DFT results

short-circuited TiN(111)/wz-AlN(0001)/TiN(111) heterostructure with each electrode terminated by its N plane, 8 cation planes thick, rock-salt TiN strained to fit the film, abrupt single-domain model, at the interface that the polarization points toward | r2SCAN+rVV10 (remark: not checked against measurements; an electrode reconstructed) | out-of-plane separation Δz between the film's outermost cations and the electrode's terminating plane 1.89 Å | Δz$_{buckling}$ (first electrode layer) 0.00 Å | areal charge density σ of the nearer electrode half from Bader analysis -6.56 e/nm² | ⟨q$_{Bader}$⟩ of the film's outermost N atoms -2.39 e | maximum vertical offset Δz of the film's N from its outermost cations (positive toward the electrode) -0.59 Å
Cu(111) (clean surface), reaction Hf(NMe2)4 → C8H23HfN4* + H* (by C-H scission; Hf(NMe2)4 = tetrakis(dimethylamido)hafnium) at a full inhibitor layer of pyridine (bound by pyridine → C5H4N* + ½ H2; 4.7 per nm²), less one molecule per cell,, 1.48 nm² of surface per supercell | r2SCAN+rVV10 (remark: not checked against measurements; a product has no bond to the surface, and might desorb) | final-state energy with products adsorbed, relative to reactants at infinite separation 0.23 eV
cubic NbIr$_3$ (space group Pm$\bar{3}$m), r²SCAN geometry | r²SCAN | specific Sharvin conductance, (001) plane 0.610 ×10¹⁵ S/m² | specific Sharvin conductance, (110) plane 0.578 ×10¹⁵ S/m² | specific Sharvin conductance, (111) plane 0.591 ×10¹⁵ S/m²
amorphous InGaZnO4 of low density (5.53 g/cm³), In atom (bonded to 6 O at 2.14 to 2.33 Å), defect-free, quenched sample 8 | LAK on r2SCAN geometries (remark: such values missed their lab check, which had only other elements; a learned potential made the glass) | ¹¹⁵In nuclear quadrupole coupling constant (C_Q) 114 MHz
Fe adatom on suspended graphene with a double vacancy in which 4 of the edge carbons are substituted by O | HSE06+rVV10 on r2SCAN+rVV10 geometries (remark: the same calculation in r2SCAN+rVV10 missed its lab check; a lower path may be missing) | transition-state energy relative to the isolated atom, for passage through the sheet 0.74 eV | energy change from an adatom on the pristine sheet to the transition state for crossing the sheet 0.88 eV
intermediate in the aqueous cleavage of the Si-O bond of Si(OSiH3)2(CH3)-OSiH3 (a cluster model of a low-k organosilicate) by OH⁻ with N(CH3)4⁺, 3 further explicit waters, etchant at 1 mol/L, its parts already together, associative path; at this point: adduct | ωB97M-V/SMD//B3LYP-D4 | Wiberg index of the scissile Si–O bond to the leaving group 0.65 | IAO atomic charge at the Si centre 1.74 e | IAO-derived partial atomic charge on the O being displaced -1.00 e
gaseous SbEt, name: ethylantimony | ωB97M-V without VV10//ωB97X-D3(BJ) | μ$_{tot}$ 0.93 D
free-standing ZrO$_2$ slab (parent phase: polar orthorhombic Pca21, orientation: (111), cation layers: 5), c-axis polarization, NH-for-O substitution on both sides of the slab (4 per side, cell area 46 Å²) | r2SCAN+rVV10 (remark: not checked against measurements; sensitive to the arrangement of H; the k-mesh can miss a band edge) | ionization energy at the positive polar face 4.07 eV | ionisation energy I of the surface with negative bound charge 5.34 eV | P+ surface electron affinity 1.15 eV | χ (P⁻ surface) 2.43 eV | calculated band-gap energy (counting any surface states) 2.9 eV
H atom transfer from adsorbed CH$_2$CHCC to the Al-terminated Al$_3$Ta(110) surface, leaving CHCHCC* | r2SCAN+rVV10//rev-vdW-DF2 (remark: the same calculation in rev-vdW-DF2 missed its lab check) | reaction barrier measured from the adsorbed reactant 1.22 eV
H$_3$PO$_4$-induced splitting of the Si–N bond in a water-solvated silicon nitride cluster (Si(NH$_2$)$_2$F-NHSiH$_3$), 1 further explicit water, etchant at 1 mol/L, associative path | ωB97M-V/SMD//B3LYP-D4 (remark: this method missed its lab check) | electronic energy of adduct INT3 minus the sum of the electronic energies of the isolated reactants -149.5 kJ mol⁻¹ | ΔE$_{el}$(TS4, H transfer) vs. separated reactants -150.9 kJ mol⁻¹ | electronic energy of INT4 (adduct) relative to the separated reactants -164.4 kJ mol⁻¹ | electronic energy of the fifth transition state relative to the separated reactants (H transfer) -160.3 kJ/mol | electronic energy ΔE of intermediate 5 (adduct) with respect to the free reactants -193.4 kJ mol⁻¹ | electronic energy of the sixth transition state relative to the separated reactants (Si-N breaks) -149.4 kJ/mol
W(110) (clean surface), HfCl4 adsorbed on a full inhibitor layer of 1,3-diisopropylimidazol-2-ylidene (bound by IiPr → C9H15N2* + ½ H2; 1.3 per nm²), 1.48 nm² of surface per supercell | optB88-vdW//r2SCAN+rVV10 (remark: not checked against measurements) | molecular adsorption energy (negative if bound) -2.15 eV
gas-phase reaction SiF3CH3 → CH3F + SiF2 | RPBE//PBE0-D3(BJ) (remark: the same calculation in ωB97M-V missed its lab check on main-group barriers) | enthalpy of activation at 298 K for a single step 449.3 kJ mol⁻¹
surface step Si$_2$H$_6$* + Br* ⟶ SiH$_3$SiH$_2$* + HBr* on tetragonal WSi$_2$(112) terminated by Si | harmonic transition-state theory on r2SCAN+rVV10//rev-vdW-DF2 (remark: the same calculation in rev-vdW-DF2 missed its lab check on barriers; a lower path, on which other bonds change too, may exist) | log10 of the forward reaction rate per site in s⁻¹ at unit coverages and 200 °C -1.0 | log10 of the forward reaction rate per site in s⁻¹ at unit coverages and 300 °C 1.2 | log10 of the forward reaction rate per site in s⁻¹ at unit coverages and 400 °C 2.8 | log10 of the reverse rate coefficient in s⁻¹ per surface site at 300 °C, for unit coverages of the reacting species 6.7
a-Si$_3$N$_4$ with 4.3 NH$_2$/nm² and 4.3 NH/nm², reaction [C7H5O2]* + Ru(EtCp)2 → EtCp* + [C7H5O2]Ru(EtCp) (Ru(EtCp)2 = bis(ethylcyclopentadienyl)ruthenium) at a full inhibitor layer of benzoic acid (bound by PhCOOH + NH2* → C7H5O2* + NH3; 4.3 per nm²), 10 Pa gas pressure, 1.16 nm² cell | transition-state theory on optB88-vdW//r2SCAN+rVV10 (remark: not checked against measurements; from a constrained structure, not a true saddle; its edge-sharing tetrahedra may be unusually reactive; one patch of a glass that a learned potential made; the final products' energy is unknown; the slab has a lower form; with estimated vibrations) | log10 of the net rate per site in s⁻¹ at 150 °C, ignoring competing reactions -121.2 | log10 of the net rate per site in s⁻¹ at 250 °C, ignoring competing reactions -98.3 | log10 of the net rate per site in s⁻¹ at 350 °C, ignoring competing reactions -82.7
reaction CoCp2* → Co(cyclo[CCHCHCHCH])(Cp)* + H* on Co/Si-terminated CoSi(100) | optB88-vdW//rev-vdW-DF2 (remark: the same calculation in rev-vdW-DF2 missed its lab check) | reaction barrier measured from the adsorbed reactant 0.24 eV | saddle-point energy with respect to the gaseous reactant -1.18 eV
baddeleyite-type hafnia, Se$_\text{O}$ defect, O site with Hf coordination number 4 and average bond distance 2.20 Å, supercell moment 1 μB for charge +5, 0 μB for charge +4 | DD-r2SCAN (remark: it has rearranged away from the named sites; one charge is never the lowest (negative U); an unsure charge correction; the host also self-traps holes; such barriers missed their lab check, and real ones can be far lower) | classical hole capture barrier at charge +4 from the configuration coordinate diagram 0.06 eV | Marcus hole-capture barrier, q = +4 0.07 eV
O(2×1)/Mo(110) with threefold-hollow adsorption at θ_O = 0.5, C atom (bonded to H and 2 C; one of 5 alike) of intact adsorbed PhSH, surface concentration Γ = 0.89 nm⁻² | r2SCAN ΔSCF on r2SCAN+rVV10 geometries (remark: not checked against measurements) | core-level C 1s binding-energy shift (relative to C bonded to H and 2 C in gaseous PhSH, 1.39 and 1.39 Å from its heavy neighbours, after adding the adsorbate-free surface's work function) -0.83 eV | initial-state part of the C 1s shift (relative to C bonded to H and 2 C in gaseous PhSH, 1.39 and 1.39 Å from its heavy neighbours, after adding the adsorbate-free surface's work function) 1.18 eV | final-state (screening) part of the C 1s shift (relative to C bonded to H and 2 C in gaseous PhSH, 1.39 and 1.39 Å from its heavy neighbours, after adding the adsorbate-free surface's work function) -2.01 eV
silicon, Fe$_\text{i}$–H$_\text{i}$, charge state +1, Cs symmetry | RPBE at r2SCAN's lattice | mean H–Si distance over 2 neighbors of the defect H atom in a 64-site cell with one k-point 1.675 Å
step HI* + Cl* → HCl* + I* on Ru(0001) with a preadsorbed Cl coverage of 7.9 nm⁻², slab area 1.02 × 10⁻¹⁴ cm² per cell | harmonic transition-state theory on optB88-vdW//rev-vdW-DF2 (remark: the same calculation in rev-vdW-DF2 missed its lab check on clean surfaces' barriers; the barrier may be too high, as the path starts above the reactants' lowest state) | log10 of the reverse rate coefficient in s⁻¹ per surface site at 300 °C, for unit coverages of the reacting species -0.9
amorphous SiO$_2$ with 4.1×10¹⁴ OH/cm², reaction [C5H13O2Si]* + Ru(tmm)(CO)3 → [C5H13O2Si]Ru(tmm)(CO)2* + CO (Ru(tmm)(CO)3 = tricarbonyl(trimethylenemethane)ruthenium) at a full inhibitor layer of trimethoxy(propyl)silane (bound by Si(nPr)(OMe)3 + H* → SiC5H13O2* + CH4O; 2.8 per nm²), 1.45 nm² of surface per supercell | ωB97M-V//r2SCAN+rVV10 (remark: not checked against measurements; one patch of a glass that a learned potential made; the slab has a lower form) | final-state energy with products adsorbed, relative to reactants at infinite separation 0.78 eV
gas-phase dissociative ionization e⁻ + AsH2(NHtBu) → AsH(NHtBu)⁺ + H + 2 e⁻ | ωB97M-V//ωB97X-D3(BJ) (remark: not checked against measurements) | thermochemical threshold at 0 K 9.55 eV
clean TiN(100) vs. a-SiO$_2$ with 4.1 OH/nm², initial uptake of tricarbonyl(trimethylenemethane)ruthenium after the inhibitor benzotriazole (100 Pa; a full layer wherever it stays), partial pressure of the precursor: 10 Pa | transition-state theory on r2SCAN+rVV10 (no better than guessing on published processes) (remark: this method missed its lab check on sticking probabilities; first steps on ideal surfaces, not a film's selectivity; one patch of a glass that a learned potential made; the reference surface relaxed to a lower form; the slab has a lower form; this approach missed its lab check on selectivity; uptake on SiO2 is rough; uptake on TiN(100) is rough) | decimal log of the ratio of uptake rates on TiN(100) and on SiO$_2$ at 150 °C -65.8 | decimal log of the ratio of uptake rates on TiN(100) and on SiO$_2$ at 250 °C -51.3 | decimal log of the ratio of uptake rates on TiN(100) and on SiO$_2$ at 350 °C -43.1
monoclinic (P21/c) ZrO2 with Ti on 3.12% of the cation sites, stress-free, one quasi-random Zr31TiO64 cell | HSE06 on r2SCAN+rVV10 geometries (remark: not checked against measurements) | E − E_Pca2_1 -63.1 meV per formula unit
one Ga atom on free-standing graphene with a six-atom hole (one ring) whose 6 rim atoms each carry one H, where it lands, in a periodic sheet of 72 atoms | r2SCAN+rVV10 | work function on the adatom side of the sheet 3.87 eV
scandium-doped wurtzite GaN (45.8% of cation sites), fully relaxed Ga$_{26}$Sc$_{22}$N$_{48}$ supercell, one special quasi-random structure | r²SCAN (remark: not checked against measurements) | stiffened longitudinal acoustic velocity along c 6.81 km s⁻¹
Al–F scission in adsorbed Al(N(CH$_3$)$_2$)2F yielding surface-bound Al(N(CH$_3$)$_2$)2 and F fragments on Al/Rh-terminated RhAl(110) | harmonic transition-state theory on optB88-vdW//rev-vdW-DF2 (remark: the same calculation in rev-vdW-DF2 missed its lab check on barriers) | 200 °C forward rate constant, log10(k/s⁻¹) 3.4 | 300 °C forward rate constant, log10(k/s⁻¹) 5.3 | 400 °C forward rate constant, log10(k/s⁻¹) 6.6 | log10 of the reverse rate coefficient in s⁻¹ per surface site at 300 °C, for unit coverages of the reacting species 11.6 | log₁₀ of the surface reaction probability per collision from the gas phase at 300 °C 0.0
cubic ruthenium aluminide (space group Pm$\bar{3}$m), Cu$_\text{Ru}$ defect | PBEsol on r2SCAN geometries (remark: not checked against measurements) | dissolution energy of Cu with elemental bulk Cu and Ru as reference states 0.23 eV
tetragonal zirconium silicate (space group I4$_1$/amd), V$_\text{O}$ defect, charge -1, spin 1/2, about Cs symmetry, nucleus: O with 1 Si at 1.64 Å and 2 Zr at 2.11 to 2.25 Å, 2.25 Å from the atom with the most spin | DD-PBE0 on HSE06 geometries | isotropic part of the ¹⁷O hyperfine tensor 1.11 MHz | axial component of the ¹⁷O hyperfine tensor, (A∥ − A$_{iso}$)/2 -1.52 MHz | oxygen-17 quadrupole coupling constant (QCC) -3.44 MHz | atomic spin population (Voronoi partitioning) 0.023 electrons
CH$_4$* dissociation to CH$_3$* + H* on the (110) face of the γ phase of TiAl, Al-terminated | rev-vdW-DF2 (remark: this method missed its lab check) | reaction barrier measured from the adsorbed reactant 1.50 eV | saddle-point energy with respect to the gaseous reactant 1.39 eV
the gas-phase reaction SnCl2(OMe2) → SnCl2 + Me2O | ωB97M-V//PBE0-D3(BJ) (remark: not checked against measurements) | bond strength as the dissociation enthalpy at T = 298 K 72.2 kJ mol⁻¹ | Gibbs free energy of reaction at 298 K and 1 bar 29 kJ mol⁻¹ | Gibbs free energy of reaction at 500 K and 1 bar -2 kJ mol⁻¹ | Gibbs free energy of reaction at 700 K and 1 bar -32 kJ mol⁻¹
the gas-phase reaction Mg(OSiMe3)2 → Mg(OSiMe3) + OSiMe3 | a collision-limit estimate on ωB97M-V//PBE0-D3(BJ) (remark: not checked against measurements) | log10 of the upper limit to the high-pressure-limit rate constant (s⁻¹) at 200 °C -34.1 | log10 of the upper limit to the high-pressure-limit rate constant (s⁻¹) at 300 °C -24.8 | log10 of the upper limit to the high-pressure-limit rate constant (s⁻¹) at 400 °C -18.2
surface reaction CH3CH2C(O)CHCCHCH* + O* ⟶ CH3CH2C(O)CHCCHC* + OH* on the Ir(211) slab | rev-vdW-DF2 (remark: this method missed its lab check) | E$_a$ relative to separately adsorbed reactants 1.66 eV